Computed values

an individual H atom on the (111) surface of Ir was studied in r2SCAN+rVV10, where its distance to the nearest Ir atom (at its lowest site) equals 1.59 Å, its height above the clean surface's outermost atom (at its lowest site) equals 1.67 Å, its Bader charge (at its lowest site) equals -0.06 e and its magnitude of its Hirshfeld spin moment (at its lowest site) equals 0.00 μB.